With r2SCAN+rVV10 with PBEsol's Born charges and ε∞, we obtain for the perovskite phase of SmScO3 (Pnma, relaxed to zero stress, pseudocubic a ≤ b ≤ c, monodomain, T = 0 K, strain held fixed) a static permittivity along a of 24.8, a static permittivity along b of 23.6 and a static permittivity along c of 23.6.
Calculations on a defect pair of a substitutional bismuth impurity and a substitutional carbon impurity (BiSi–CSi) in diamond cubic silicon (Fd-3m, No. 227) (charge -1, Cs but nearly C3v symmetry, local vibrational mode: the 2nd highest of 2) with PBEsol at r2SCAN's lattice yield a harmonic wavenumber (64-site cell, one k-point) of 687 cm-1.
Calculations on a substitutional silicon impurity at the boron site (SiB) in boron nitride (F-43m, No. 216) (1×10²⁰ cm⁻³ of defects in the +1 charge state, neglecting phonon-carrier scattering) with r2SCAN + T-matrix and Boltzmann transport (remark: this method missed its lab check on dopants that give free carriers; the defect's scattering is probably a little low) yield a lattice thermal conductivity at 300 K (free paths limited by boundaries to 20 nm) of 58.6 W/(m K), a lattice thermal conductivity at 300 K (free paths limited by boundaries to 100 nm) of 153 W/(m K) and a lattice thermal conductivity at 300 K (free paths limited by boundaries to 1000 nm) of 312 W/(m K).
Calculations on HfCl4 adsorbed on a full inhibitor layer of aniline (bound by aniline → C6H6N* + ½ H2; 3.9 per nm²), less one molecule per cell, on bare Cu(100) (1.01 nm² cell) with transition-state theory on r2SCAN+rVV10 (remark: not checked against measurements; the inhibitors move aside, over an unknown barrier; with estimated vibrations) yield a Arrhenius activation energy of molecular desorption (250 °C) of 1.74 eV, a log10 of the prefactor of molecular desorption in s⁻¹ (250 °C) of 16.6, a log10 of the rate constant of molecular desorption in s⁻¹ (150 °C) of -4.1, a log10 of the rate constant of molecular desorption in s⁻¹ (250 °C) of -0.1 and a log10 of the rate constant of molecular desorption in s⁻¹ (350 °C) of 2.6.
Calculations on initially bare Ru(0001), after adsorbing 5.3 Cl per nm² (0.76 nm² cell) with r2SCAN+rVV10 yield a number of broken back bonds in the cell of 0.0.
With r2SCAN+rVV10 on rescaled rev-vdW-DF2 geometries, we obtain for the Br_Al defect 4.9 Å beneath the Al/Sc-terminated (111) surface of Al3Sc (remark: the same calculation in rev-vdW-DF2 missed its lab check on pure metals) a substitution energy (Br taken from gaseous HBr minus ½ H2, Al returned to solid Al) of 1.96 eV.
Calculations on the reaction Zr* + 4 F* + 3 HBr(g) → Zr vacancy + ZrFBr3(g) + 3 HF(g) at a top Zr atom (originally bonded to 6 F) on β-ZrF4 (100) surface (1.54 nm² surface cell) with HSE06-D3(BJ)//r2SCAN+rVV10 (remark: r2SCAN+rVV10 missed its lab check on which materials etch) yield an overall reaction energy per atom removed of 3.43 eV.
With RPBE+D4, we obtain for Mo(110) under a methylated silica monolayer that faces it with 4 hydroxyl groups per Si8O12 cell (as a model for low-κ dielectrics) (remark: not checked against measurements; an idealized interface; its dispersion energy is unsure) a work of adhesion of 0.421 J/m².
With transition-state theory on r2SCAN+rVV10, we obtain for the reaction Mo(C6H6)* + H2 → Mo(H2)* + C6H6 (with the co-reactant's H-H bond parted) on amorphous Al2O3 substrate (OH coverage 7.2 nm⁻²) on which Mo(C6H6)2 has reacted to give surface-bound Mo(C6H6) and free C6H6 (1.11 nm² surface unit cell, gas-phase pressure of 10 Pa) (remark: not checked against measurements; an upper limit; its electronic state is in doubt; one patch of a glass that a learned potential made; the adsorbed product is no minimum; the precursor's own reaction is doubtful; the slab has a lower form) a Arrhenius activation energy of desorption of the gaseous product (250 °C) of 0.63 eV, a log10 of the prefactor of desorption of the gaseous product in s⁻¹ (250 °C) of 15.3 and a log10 of the rate constant of desorption of the gaseous product in s⁻¹ (250 °C) of 9.3.
Calculations on an O atom (neighbours Ga at 1.78 Å (which has 4 O), Zn at 1.93 Å (5 O), In at 2.16 Å (5 O); 2.53 Å from the defect) at interstitial H (charge -1; as H on metal; nearest metals Zn at 1.7 Å, In at 1.8 Å, Ga at 3.0 Å, Zn at 3.0 Å and Ga at 3.5 Å) in non-crystalline InGaZnO4 formed by cooling at 270 kelvin per picosecond with LAK ΔSCF on r2SCAN geometries (remark: not checked against measurements; a learned potential made the glass; usually not the lowest form at this charge; without the cell's charged background, about 0.2 eV higher per unit of positive charge) yield a core-level O 1s binding-energy shift (relative to its element's mean in the defect-free film) of -0.24 eV.
With DFT-r2SCAN, we obtain for an O atom (bonded to 2 In and 1 Ga; 3.67 Å from the defect) at an O vacancy (charge +2; the missing O was bonded to 1 In and 2 Ga; nearest metals Ga at 2.1 Å, In at 2.4 Å, Ga at 2.6 Å, In at 3.3 Å and In at 3.3 Å) in amorphous indium-gallium oxide (2:1 In:Ga) (remark: not checked against measurements; a learned potential made the glass; without the cell's charged background, about 0.2 eV higher per unit of positive charge; with the core hole its sign may differ) an initial-state O 1s binding-energy shift (relative to its element's mean in the defect-free film) of -0.15 eV and an initial-state O 1s binding-energy shift (relative to the same atom without the defect) of -0.22 eV.
Calculations on a surface Ta atom (bonded to 10 Ta, and to 2 Cl and Al of the adsorbate; 0.2 Å above the adsorbate-free surface's top heavy atom) beside reacted AlCl3 (split into Al (on Ta) and 3 × Cl (on Ta)) on adsorbate-free Ta (110) facet (at a coverage of 0.81/nm²) with r2SCAN on r2SCAN+rVV10 geometries (remark: other products may be lower) yield a Bader charge of Ta (ground state) of 0.38 e and a Bader charge of Ta (with the core hole, counting its charge) of -0.34 e.